Crystal	System	Theory	Remark	Result
N replacing O near the interface of an amorphous HfO2 layer on amorphous InGaZn4O7	0.5 Å deep in a-InGaZn4O7, measured from interface 1	TASK	one site in one model; a metastable level in HSE06; the glass itself may hold the carrier; the defect moves or rebonds away from this site; its depth differs with its charge; the same calculation in HSE06 missed its lab check	(+5/+4) charge transition level above the VBM of amorphous InGaZn4O7 0.51 eV; (+3/+2) charge transition level above the VBM of amorphous InGaZn4O7 1.66 eV
N replacing O near the interface of an amorphous Al2O3 layer on amorphous InGaZn4O7	site with 1 Al, 1 Ga and 2 Zn neighbors in amorphous Al2O3, 0.3 Å away from interface 1	HISS	one site in one model; a metastable level in HSE06; includes a wider rearrangement of the stack; not converged with the cell's size; the same calculation in HSE06 missed its lab check	(+4/+3) charge transition level above the VBM of amorphous InGaZn4O7 1.96 eV; (+3/+2) charge transition level above the VBM of amorphous InGaZn4O7 1.15 eV; (+1/0) charge transition level above the VBM of amorphous InGaZn4O7 1.56 eV